{"compound": "Nd₂SbTe₅", "space_group": "Amm2, No. 38", "method": "optB86b-vdW", "average volume per atom [Å^3/atom]": 31.0}
{"compound": "Ba4MgGe2N6", "space_group": "Fddd", "method": "r2SCAN", "average volume per atom [Å^3/atom]": 18.5}
{"compound": "MgAl₂SiP₄", "space_group": "Pmn2₁, No. 31", "method": "r2SCAN", "average volume per atom [Å^3/atom]": 20.8}
{"compound": "Cd₄ZnO₅", "space_group": "R3m, No. 160", "method": "HSE06", "average volume per atom [Å^3/atom]": 15.4}